Computed values

At the r2SCAN ΔSCF on r2SCAN+rVV10 geometries level, a surface O atom (bonded to 2 H and Zn; donating an H bond to Cl, donating an H bond to O; 0.6 Å above the adsorbate-free surface's top heavy atom) beside reacted HCl (split into Cl (on Zn) and H (on O)) on hydroxyl-covered wurtzite-type ZnO(0001) bearing 5.6 bridge-bonded OH groups per square nanometer (adsorption density 0.92 nm⁻²) (remark: its lab check passed, but had no case like this; the slab has an unscreened polarization field; other products may be lower) shows a final-state (screening) part of the O 1s shift (relative to the substrate's own line) of 1.81 eV.